Within transition-state theory on RPBE with PBEsol's prefactor, a single Co atom adsorbed on a pseudomorphic Ni bilayer on Cu(100) (remark: not checked against measurements; the added element's arrangement is assumed; the prefactor is assumed, and may be tenfold off) is found to have a rate per path of exchange with a surface atom (25 °C) of 180 s⁻¹, a rate per path of exchange with a surface atom (100 °C) of 21000 s⁻¹, a rate per path of exchange with a surface atom (250 °C) of 4.9e+06 s⁻¹ and a rate per path of exchange with a surface atom (400 °C) of 9.9e+07 s⁻¹.